Q: What does r2SCAN give for migration of the Ar interstitial in AuAl₂ [Fm-3m, no. 225] (argon substitutes for and ejects a lattice aluminum atom during migration, bottleneck saddle for 3D percolation, 2 Au and 4 Al around Ar, host Al pushed off the lattice sites)?
A: The minimum Ar-Au distance is 2.62 Å, the minimum Ar-Al distance is 2.99 Å, the off-center displacement of Ar from the vacancy at the nearest ideal Al site is 1.50 Å and the site-to-site distance d for the Ar jump is 2.54 Å.